{"formula": "Mn-Ru-Ga compound MnRu₆Ga₅", "sg": "Cmmm", "xc": "r2SCAN", "Mn 3d electron count per atom (filled states)": 5.5, "manganese 3d band centre (filled states only, Fermi level at zero) [eV]": -2.74, "Ru 4d electron count per atom (filled states)": 7.5, "ruthenium 4d band centre (filled states only, Fermi level at zero) [eV]": -2.21, "Ga 4s electron count per atom (filled states)": 1.0, "gallium 4s band centre (filled states only, Fermi level at zero) [eV]": -7.45}
{"formula": "europium scandium germanide (EuScGe)", "sg": "I4/mmm", "xc": "r2SCAN", "Eu 5d electron count per atom (filled states)": 1.5, "europium 5d band centre (filled states only, Fermi level at zero) [eV]": -2.20, "Eu 4f electron count per atom (filled states)": 6.8, "europium 4f band centre (filled states only, Fermi level at zero) [eV]": -0.30, "Sc 3d electron count per atom (filled states)": 1.7, "scandium 3d band centre (filled states only, Fermi level at zero) [eV]": -1.52}
{"formula": "Ag6Ga5Al", "sg": "C2/m", "xc": "r2SCAN", "Al 3p electron count per atom (filled states)": 2.2, "aluminum 3p band centre (filled states only, Fermi level at zero) [eV]": -4.08}
{"formula": "C₁₅H₁₀O₃", "sg": "Cc", "xc": "r²SCAN+rVV10", "C 2p electron count per atom (filled states)": 2.7, "occupied C 2p band center relative to the valence band maximum [eV]": -5.24, "H 1s electron count per atom (filled states)": 0.7, "occupied H 1s band center relative to the valence band maximum [eV]": -6.31, "O 2p electron count per atom (filled states)": 4.4, "occupied O 2p band center relative to the valence band maximum [eV]": -4.59}
{"formula": "strontium yttrium boride (SrYB₁₂)", "sg": "Fm-3m", "xc": "r2SCAN", "Y 4d electron count per atom (filled states)": 1.6, "yttrium 4d band centre (filled states only, Fermi level at zero) [eV]": -4.28, "B 2p electron count per atom (filled states)": 2.5, "boron 2p band centre (filled states only, Fermi level at zero) [eV]": -5.64}
{"formula": "Ca-Ni-Sn compound Ca₂Ni₂Sn", "sg": "C2/c", "xc": "r2SCAN", "Ni 3d electron count per atom (filled states)": 9.0, "nickel 3d band centre (filled states only, Fermi level at zero) [eV]": -1.61, "Sn 5s electron count per atom (filled states)": 1.6, "tin 5s band centre (filled states only, Fermi level at zero) [eV]": -7.78, "Sn 5p electron count per atom (filled states)": 3.7, "tin 5p band centre (filled states only, Fermi level at zero) [eV]": -2.76}
{"formula": "lithium thallium titanium oxide (LiTlTiO₃)", "sg": "Cmcm", "xc": "r2SCAN", "O 2p electron count per atom (filled states)": 4.9, "occupied O 2p band center relative to the valence band maximum [eV]": -2.68}
{"formula": "Zn(OH)2", "sg": "P212121", "xc": "r2SCAN", "Zn 3d electron count per atom (filled states)": 9.9, "occupied Zn 3d band center relative to the valence band maximum [eV]": -3.75, "O 2p electron count per atom (filled states)": 5.2, "occupied O 2p band center relative to the valence band maximum [eV]": -2.92, "H 1s electron count per atom (filled states)": 0.3, "occupied H 1s band center relative to the valence band maximum [eV]": -5.71}
{"formula": "MgSc₂CSb", "sg": "P4/mmm", "xc": "r2SCAN", "Sc 3d electron count per atom (filled states)": 1.9, "scandium 3d band centre (filled states only, Fermi level at zero) [eV]": -2.95, "C 2p electron count per atom (filled states)": 3.8, "carbon 2p band centre (filled states only, Fermi level at zero) [eV]": -3.12, "Sb 5s electron count per atom (filled states)": 1.6, "antimony 5s band centre (filled states only, Fermi level at zero) [eV]": -10.56}
{"formula": "magnesium thorium selenide (MgThSe₃)", "sg": "Cmcm", "xc": "r2SCAN", "Th 6d electron count per atom (filled states)": 2.3, "Th 5f electron count per atom (filled states)": 0.6, "occupied Th 5f band center relative to the valence band maximum [eV]": -1.98, "Se 4p electron count per atom (filled states)": 4.8, "occupied Se 4p band center relative to the valence band maximum [eV]": -2.63}
{"formula": "lanthanum iridium silicide (La₃Ir₃Si₂)", "sg": "Pnma", "xc": "r2SCAN", "La 5d electron count per atom (filled states)": 2.1, "lanthanum 5d band centre (filled states only, Fermi level at zero) [eV]": -2.62, "La 4f electron count per atom (filled states)": 0.2, "lanthanum 4f band centre (filled states only, Fermi level at zero) [eV]": -2.02, "Ir 5d electron count per atom (filled states)": 8.0, "iridium 5d band centre (filled states only, Fermi level at zero) [eV]": -2.76}
{"formula": "BiMnO4", "sg": "P2/c", "xc": "r²SCAN+U", "Bi 6s electron count per atom (filled states)": 1.4, "occupied Bi 6s band center relative to the valence band maximum [eV]": -8.66, "Bi 6p electron count per atom (filled states)": 1.1, "occupied Bi 6p band center relative to the valence band maximum [eV]": -4.29, "Mn 3d electron count per atom (filled states)": 4.8, "occupied Mn 3d band center relative to the valence band maximum [eV]": -4.06}
{"formula": "NaYbC₂O₆", "sg": "Pmc2₁", "xc": "r2SCAN", "Yb 5d electron count per atom (filled states)": 1.1, "occupied Yb 5d band center relative to the valence band maximum [eV]": -4.27, "Yb 4f electron count per atom (filled states)": 13.1, "occupied Yb 4f band center relative to the valence band maximum [eV]": -1.52, "C 2p electron count per atom (filled states)": 1.4, "occupied C 2p band center relative to the valence band maximum [eV]": -6.12}
{"formula": "Ni-Sn-Bi compound NiSn₆Bi", "sg": "C2/m", "xc": "r2SCAN", "Ni 3d electron count per atom (filled states)": 8.9, "nickel 3d band centre (filled states only, Fermi level at zero) [eV]": -2.33, "Sn 5s electron count per atom (filled states)": 1.6, "tin 5s band centre (filled states only, Fermi level at zero) [eV]": -7.00, "Sn 5p electron count per atom (filled states)": 2.4, "tin 5p band centre (filled states only, Fermi level at zero) [eV]": -2.91}
{"formula": "Zn2GeSiP4", "sg": "I-4", "xc": "r2SCAN", "Zn 3d electron count per atom (filled states)": 10, "occupied Zn 3d band center relative to the valence band maximum [eV]": -6.84, "Ge 4s electron count per atom (filled states)": 1.3, "occupied Ge 4s band center relative to the valence band maximum [eV]": -9.93, "Ge 4p electron count per atom (filled states)": 2.4, "Si 3p electron count per atom (filled states)": 2.4}
{"formula": "InP2S6", "sg": "R3", "xc": "r²SCAN+rVV10", "In 5s electron count per atom (filled states)": 0.9, "indium 5s band centre (filled states only, Fermi level at zero) [eV]": -6.04, "In 5p electron count per atom (filled states)": 1.6, "P 3p electron count per atom (filled states)": 2.9, "S 3p electron count per atom (filled states)": 4.4, "sulfur 3p band centre (filled states only, Fermi level at zero) [eV]": -2.28}